Calculated properties

Q: What does r2SCAN+rVV10 give for InMe3 adsorbed on AlN(10-10), with one OH on each top Al and one H on each top N (coverage 1.08 × 10¹⁴ cm⁻², molecular state) (remark: the surface is metastable, as it has a lower form)?
A: The min. d(In–O), adsorbate In to surface O is 2.33 angstrom and the maximum adsorption-induced In–C bond length change is 0.037 angstrom.